[LDA on r2SCAN+rVV10 geometries] polar Pca2_1 ZrO₂(001) slab between the (110) faces of two molybdenum electrodes shorted together, 8 cation planes thick, bcc Mo strained to fit the film, abrupt single-domain model, polarization counted from cubic fluorite, with 1/2 O added and 1/2 H added for each outermost cation at its top interface, polarized toward the top interface (remark: not checked against measurements): shift of the top interface's electron barrier from the stoichiometric interface's = -0.04 eV
[r2SCAN+rVV10] a shorted capacitor of wurtzite Al0.67Sc0.33N (0001) between Ru(0001) electrodes, 8 cation planes thick, ordered alloy with zigzag chains of the rarer cation, hcp Ru strained to fit the film, abrupt single-domain model, with 1 N added for each outermost cation at its top interface, polarized away from the top interface (remark: not checked against measurements): shift of the top interface's electron barrier from the stoichiometric interface's = 1.03 eV
[RPBE on r2SCAN+rVV10 geometries] a shorted capacitor of polar (Pca21) ZrO2 (001) between Ti-ended TiN(111) electrodes, 8 cation planes thick, rock-salt TiN strained to fit the film, abrupt single-domain model, polarization counted from cubic fluorite, with 1/2 O removed and 1/2 F added for each outermost cation at its top interface, polarized away from the top interface (remark: not checked against measurements; a band edge is near the Fermi level in r2SCAN+rVV10, so carriers may spill into the film; electrons in the film probably pin an interface's barrier; a band edge is near the Fermi level in r2SCAN+rVV10, so carriers may spill into the film in the reference capacitor; electrons in the film probably pin an interface's barrier in the reference capacitor): shift of the top interface's electron barrier from the stoichiometric interface's = -0.06 eV
[TASK on r2SCAN+rVV10 geometries] short-circuited TiN(111)/Pca2_1-Hf₀.₅Zr₀.₅O₂(001)/TiN(111) heterostructure with each electrode terminated by its N plane, 8 cation planes thick, ordered alloy, rock-salt TiN strained to fit the film, abrupt single-domain model, polarization counted from cubic fluorite, with 1/2 O removed for each outermost cation at its top interface, polarized away from the top interface (remark: not checked against measurements; an electrode reconstructed in the reference capacitor): shift of the top interface's electron barrier from the stoichiometric interface's = -0.33 eV